* pair of neutral Ne and Re atoms in vacuum, lowest-energy spin-unrestricted solution found: scalar-relativistic r2SCAN net number of unpaired spins (3.25 Å apart) 5
* β-Ga₂O₃(010) slab with a fluorinated surface holding 11.6 F per nm², reaction Ga* + CH3CN(g) → Ga(CH3CN)* at a top Ga atom (originally bonded to 3 F and 2 O), 1.37 nm^2 surface supercell: ωB97M-V//r2SCAN+rVV10 (remark: not checked against measurements; the surface is metastable, as it has a lower form) reaction energy of the ligand's uptake -1.48 eV
* the gas-phase dissociation CH2CHO⁺ (rearranged) → CH2=C=O⁺ + H, parent molecule: vinoxy radical: ωB97M-V//ωB97X-D3(BJ) (remark: not checked against measurements) dissociation energy at 0 K 1.99 eV
* MgO (magnesium oxide) in Fm3̄m, No. 225, P_O, μ_tot(q = +1) = 2 μB, μ_tot(q = 0) = 1 μB: r2SCAN (remark: such energies were too low in their lab check) vertical emission energy if radiative (electron capture at charge +1) 3.18 eV, vertical photoionization energy (electron release from charge 0) 5.15 eV, vertical emission energy if radiative (hole capture at charge 0) 0.54 eV, vertical photoionization energy (hole release from charge +1) 2.51 eV
* gaseous SnH2(NHMe), name: dihydrido(methylamido)tin: ωB97M-V//ωB97X-D3(BJ) (remark: not checked against measurements) adiabatic electron affinity 1.83 eV
* a-In–Ga–Zn–O with cation ratio In:Ga:Zn = 1:1:4, Zn atom (bonded to 5 O; 2.49 Å from the defect) at interstitial H (charge -1; as a hydroxyl; nearest metals In at 2.4 Å, Zn at 2.5 Å, In at 2.6 Å, Zn at 2.6 Å and Ga at 3.5 Å): LAK on r2SCAN geometries (remark: such values missed their lab check; a learned potential made the glass; it may ionize in a larger cell; metals trap two of the electrons, and in HSE06 such forms are almost never as stable as charge +1) quadrupole coupling C_Q of ⁶⁷Zn 12.0 MHz
* Si₂CN₄ (silicon carbodiimide nitride) in Aea2, No. 41, Asᵢ: DD-RSH-CAM (remark: a lower state may be missing; this method missed its lab check) transition level above valence band (+3/+2) 1.63 eV, transition level below conduction band (+3/+2) 5.84 eV, transition level above valence band (+2/+1) 2.32 eV, transition level below conduction band (+2/+1) 5.15 eV, transition level above valence band (+1/0) 3.28 eV, transition level below conduction band (+1/0) 4.19 eV
* La atom inserted into amorphous Si₃N₄, q = +1, average of the lowest-energy sites of the cells: r2SCAN (remark: a learned potential made the glass; the guest binds to a flaw of the glass in some cells) Bader charge of La 2.07 e, net spin moment 0 μB
* 4H-silicon carbide, diffusion of the N_C-V_C complex, path: the lowest for long-range travel within one plane, charge -1: PBEsol (remark: a rival form or path lies close; not checked against measurements) lowest principal value of the saddle's elastic dipole less the ground state's orientation average (positive if it expands the crystal) -15.3 eV, middle principal value of the saddle's elastic dipole less the ground state's orientation average (positive if it expands the crystal) 11.6 eV, highest principal value of the saddle's elastic dipole less the ground state's orientation average (positive if it expands the crystal) 19.3 eV
* gas-phase dissociative ionization e⁻ + AlCl(NEtMe) → Al(NEtMe)⁺ + Cl + 2 e⁻: r2SCAN-D4//ωB97X-D3(BJ) (remark: not checked against measurements) thermochemical threshold energy at 0 K 11.25 eV
* gas-phase insertion Ti(N(CH3)2)2Cl2 + SiH2 → Ti(N(CH3)2)2(SiH2Cl)Cl: ωB97X-D3(BJ) Ti-Cl distance (broken bond, in the product) 3.67 Å, Ti-Cl Mayer bond order (broken bond, in the product) 0.05, Ti-Si distance (new bond in the product) 2.52 Å, Ti-Si Mayer bond order (new bond in the product) 0.89, Si-Cl distance (new bond in the product) 2.10 Å, Si-Cl Mayer bond order (new bond in the product) 1.01
* Cl* on clean GaSb(110), coverage of 0.63 nm⁻²: rev-vdW-DF2//r2SCAN+rVV10 (remark: the same calculation in r2SCAN+rVV10 missed its lab check; a self-trapped state could be lower; the gap nearly closes, so it's sensitive to the cell and method) adsorption energy (negative if bound) -3.04 eV, adsorption energy (against half a free Cl2 molecule) -1.62 eV
* Rh on Ni(100) in pseudomorphic registry: rev-vdW-DF2 (remark: the same calculation in r2SCAN+rVV10 missed its lab check on wetting; the program warned about an electronic state) energy per atom to bury the first monolayer under the substrate's top layer 0.10 eV
* wurtzite gallium nitride, Se_N: HSE06 distance from the Se atom to its nearest neighbour, Ga (charge +1) 2.31 Å, displacement of the Se atom from the lattice site (charge +1) 0.07 Å
* the reaction SiCl3* → SiCl2* + Cl* on Si-terminated PtSi(011) (axes b < a < c): rev-vdW-DF2 (remark: this method missed its lab check) activation barrier from the adsorbed reactant 0.37 eV
* As_2O≡Ga• defect near the interface of Al₂O₃ on cation-ended In₀.₅Ga₀.₅As(001), 0.5 Å into the In0.5Ga0.5As from interface 1, the upper cation-terminated (001) face of In0.5Ga0.5As against Al2O3, total charge 0, reaction: Ga-H → bare Ga + H in a nearby bond: RPBE (remark: one path at one site in one model; the bonds that change differ from those named; the products have a lower arrangement; not checked against measurements) reverse barrier 0.37 eV, reaction energy (final less initial state) 1.16 eV
* a-Ga-Zn-O (cation ratio Ga:Zn = 2:1), O atom (bonded to 3 Ga; 3.89 Å from the defect) at interstitial H (charge -1; as a hydroxyl; nearest metals Ga at 2.5 Å, Ga at 2.5 Å, Zn at 2.9 Å, Ga at 3.0 Å and Ga at 3.2 Å): r2SCAN (remark: such values missed their lab check; a learned potential made the glass; metals trap two of the electrons, and in HSE06 such forms are almost never as stable as charge +1; includes a lasting rearrangement of the glass) quadrupole coupling C_Q of ¹⁷O 4.91 MHz, field-gradient asymmetry η 0.41
* gas-phase dissociative electron attachment e⁻ + Rh(C5Me5)(CO)2 → Rh(C5Me5)(CO)⁻ + CO: PBE0-D3(BJ)//ωB97X-D3(BJ) (remark: not checked against measurements) thermochemical threshold energy at 0 K 1.18 eV
* aqueous complexation reaction [Co(H₂O)₆]2+ + C₃H₃NS = [Co(C₃H₃NS)(H₂O)₅]2+ + H₂O, ligand, in any protonation state: thiazole: r2SCAN-D4/SMD//B3LYP-D4 with 12 explicit outer waters (remark: the same calculation in ωB97M-V/SMD missed its lab check; the method's mean absolute error on like measurements is 1.9 log units) log10 of the binding constant at 25 °C 4.6
* m-HfO₂(001) on a-SiO₂, O atom (bonded to 1 Si at 1.62 Å and 2 Hf at 2.12 to 2.23 Å; at the interface) in a stack: HSE06 ΔSCF (remark: atoms' shifts narrowly missed their lab check; one small model of the interface) core-level O 1s binding-energy shift (relative to the mean line inside the monoclinic HfO2) 0.64 eV
* gaseous Mg(NEtMe)(OH), name: (ethylmethylamido)(hydroxo)magnesium: r2SCAN-D4//ωB97X-D3(BJ) (remark: not checked against measurements) vertical ionization energy 7.25 eV, adiabatic ionization energy 7.02 eV, adiabatic electron affinity 0.48 eV, anion vertical detachment energy 1.08 eV
* the third transition state in the aqueous cleavage of the Si-O bond of SiF3-OPO(OH)2 (a cluster model of phosphosilicate glass) by F⁻, 3 further explicit waters, etchant at 1 mol/L, associative path; at this point: Si-F forms and H transfer: B3LYP-D4/C-PCM Si-O distance (bond to the leaving group) 1.761 Å, magnitude of the imaginary frequency 148 cm-1, Si-F distance (forming bond) 2.295 Å, angle between the forming bond and the bond to the leaving group 86 degrees
* W(CO)₆ on Si₀.₅Ge₀.₅(100)-(2×1):H, one H on every dimer atom, associative (non-dissociative) adsorption at 0.82 nm⁻²: r2SCAN+rVV10 (remark: one random arrangement of the alloy) net Bader charge on the adsorbate -0.05 e, vacuum level shift on adsorption 0.00 eV
* zinc-blende indium phosphide, Ga_In: DD-RSH-CAM distance from the Ga atom to its nearest neighbour, P (charge 0) 2.41 Å, displacement of the Ga atom from the lattice site (charge 0) 0.01 Å
* a-SiO₂ terminated by OH at an areal density of 4.1 nm⁻², band of the O-H stretch of hydrogen-bonded OH bonded to Si (the higher in wavenumber of 2 such; 2 modes per cell) at the reacting site after the step O-SiHCl2* + H2O → O-SiHCl(OH)* + HCl (earlier: SiHCl3 binds at O-H and loses Cl as HCl), supercell cross-section 1.5 nm²: rev-vdW-DF2 (remark: one small patch, and a learned potential made the glass; the product may have lower forms) mean length of the stretching bonds 0.992 Å
* sub-stoichiometric tetragonal ZrO₂ (P42/nmc) with 1.56% uncompensated vacancies on O sites, lattice-matched to the (111) plane of the polar phase at 0% biaxial strain, in its own lowest-energy orientation, Zr₃₂O₆₃ supercell: r2SCAN+rVV10 mean Bader charge of Zr 2.66 e, mean Bader charge of O -1.35 e
* Sr single atom + V_S(top) in free-standing 1H-MoS₂ monolayer, adsorption from the upper side, 80 sheet atoms per supercell: r2SCAN+rVV10 highest filled level relative to the vacuum (on the atom's side) -4.70 eV, lowest empty level relative to the vacuum (on the atom's side) -3.87 eV
* amorphous InGaZnO4, O atom (bonded to 1 In, 1 Ga and 2 Zn; 3.39 Å from the defect) at an O vacancy holding one H (charge +1; as H on metal; the missing O was bonded to 1 In, 1 Ga and 1 Zn; nearest metals Ga at 1.7 Å, Zn at 2.1 Å, In at 2.3 Å, Zn at 2.8 Å and Zn at 3.0 Å): LAK on r2SCAN geometries (remark: such values missed their lab check; a learned potential made the glass) quadrupole coupling C_Q of ¹⁷O -1.25 MHz
* cerium-alloyed rutile TiO₂ containing 2 Ce in place of Ti per 8 formula units, stress-free P1 structure, single quasirandom configuration, undistorted rutile axes chosen so that a ≤ b: PBEsol (remark: the same calculation in r2SCAN+rVV10 missed its lab check; the rutile cell is partly reconstructed; the cell is polar, so this may be a frozen ferroelectric's response; undoped rutile TiO2 comes out much too soft) soft-mode frequency along a 56 cm-1, soft-mode frequency along b 49 cm-1, soft-mode frequency along c 196 cm-1, soft-mode share of the ionic permittivity along a 0.11, soft-mode share of the ionic permittivity along b 0.22, soft-mode share of the ionic permittivity along c 0.10
* gaseous ReOF2, name: difluorooxorhenium: ωB97M-V//ωB97X-D3(BJ) (remark: not checked against measurements) vertical ionization energy 9.81 eV
* I⁻ + ZrCl₂⁺ ion-pair channel of gas-phase ZrCl₂I under electron impact: ωB97M-V//ωB97X-D3(BJ) (remark: not checked against measurements) thermochemical threshold energy at 0 K 7.96 eV
* tetragonal tin monoxide, Tiᵢ: DD-RSH-CAM (remark: an unsure finite-size correction; a lower state may be missing; unreliable, as a larger cell changes the relaxation energy greatly; this method missed its lab check on levels) mean phonon energy (hole capture at charge +1) 41 meV